Computed values

Formula; Symmetry; Case; Method; Remark; Result
cubic Hf; Im3̄m; -; HISS; -; near-Fermi-level density of states (DOS, window half-width ≈ 0.4 eV) 1.565 states/eV per atom
monoclinic Hg1 P1 Sb1 Sn3; P2₁/m; (010) surface plane, slab thickness = 4.0 Å; DFT (PBEsol); -; electron affinity χ 4.31 eV
monoclinic Ag1 In1 Te3 Zn1; Cm; (010) surface plane, slab thickness = 6.7 Å; DFT (PBEsol); -; computed energy gap 0.82 eV
monoclinic Cl1 Rh1 Te1; C2/m; nanosheet, 1 layer thick; rVV10; doubtful; directionally averaged hole effective mass (harmonic mean) 5.523 mₑ